## (101) surface of α-cristobalite SiO₂ with 4.9 Q³ silanols/nm², band of the scissor of CH2 bonded to C and N (mixed with the antisymmetric deformation of CH3 bonded to C; 5 modes per cell) at the reacting site after the step O-H* + Hf(NEt2)4 → O-Hf(NEt2)3* + HNEt2, cell area 1.6 nm²
rev-vdW-DF2 results
remark: not checked against measurements; the product may have lower forms
absolute IR intensity A per cell (E-field perpendicular to the surface): 3.6 km/mol